First-principles data

## H interstitial near the amorphous Al2O3/amorphous SiO2 interface, 0.3 Å into the amorphous SiO2 from interface 2, bonded to 1 O at charge +1, bonded to 1 Al at charge -1
TASK results
remark: one site in one model; shallow levels aren't counted; its depth differs with its charge
energetically favored charge state with the Fermi level at the top of the valence band of amorphous Al2O3: 1 e
q(E_F = E_CBM), a-Al2O3: -1 e